Computed values

r²SCAN+rVV10 run on SnInIr (space group F-43m, #216) finished: V/N = 21 Å³/atom